Calculated properties

YMoN3 (C2/c) by DFT (r2SCAN) → static permittivity that screens a point charge 17.4
RbHfF₅ (Cmce) by DFT (r2SCAN) → static permittivity that screens a point charge 8.0
Cu₂MgSnTe₄ (I4̄2m) by r2SCAN+rVV10 → static permittivity that screens a point charge 13.5
Rb2SiS3 (C2/m) by DFT (r2SCAN) → static permittivity that screens a point charge 6.8